Within rev-vdW-DF2, the elementary step Si$_{2}$Cl$_{6}$* → SiCl$_{2}$SiCl$_{3}$* + Cl* on the Pt-precovered (17.7 per nm²) Si-terminated PtSi(011) surface, axes b < a < c (1.58 nm² cell) is found to have a Si-Cl distance in the transition state (breaking bond) of 2.12 Å, a magnitude of the transition state's imaginary frequency (rigid slab) of 41 cm-1, a net Bader charge on the adsorbate in the transition state of 0.07 e and a zero-point correction to the forward barrier of -0.01 eV.

Within rev-vdW-DF2, the reaction SiCl3N(C(CH3)(NCH3))(CH3)* → SiCl2N(C(CH3)(NCH3))(CH3)* + Cl* on Ni/Si-terminated NiSi(010) (axes b < a < c) (remark: the saddle is mainly another motion than the bond's breaking) is found to have a Si-Cl distance in the transition state (breaking bond) of 2.11 Å, a magnitude of the transition state's imaginary frequency (rigid slab) of 124 cm-1, a net Bader charge on the adsorbate in the transition state of -1.44 e and a zero-point correction to the forward barrier of -0.01 eV.